Simulation summary

Q: What does vdW-DF give for the (100) surface of Sr2Mn3As2O2 (I4/mmm) (3.9 Å film)?
A: The magnetic moment is 1.23 μ_B/atom.

Q: What does HSE give for a neutral V_In center in InAlI₄ (No. 11) (24-atom cell, chemical potentials of the pure elements) (remark: doubtful: it includes the strain energy of another functional's geometry)?
A: The formation energy is 1.27 eV.